First-principles data

At the HSE06 level, SrCa2Se3 (strontium calcium selenide) (Immm, #71) shows an electronic dielectric constant of 4.89, a refr. index of 2.21, an optical birefringence of 0.001, a below-bandgap Fresnel reflectance of 0.142 and an α_el of 22.1 Å³ per formula unit.
At the HSE06 level, Ba3CO3Cl4 (Pnma, #62) shows an electronic dielectric constant of 2.92, a refr. index of 1.71, an optical birefringence of 0.044, a below-bandgap Fresnel reflectance of 0.069 and an α_el of 23.4 Å³ per formula unit.
At the HSE06 level, BaCu2F6 (barium copper fluoride) (P2_1/m, #11) shows an electronic dielectric constant of 2.28, a refr. index of 1.51, an optical birefringence of 0.059, a below-bandgap Fresnel reflectance of 0.041 and an α_el of 9.44 Å³ per formula unit.
According to HSE06, Zr2Gd2O7 pyrochlore has an electronic dielectric constant of 4.19, a refr. index of 2.05, an optical birefringence of 0.000, a below-bandgap Fresnel reflectance of 0.118 and an α_el of 18.2 Å³ per formula unit.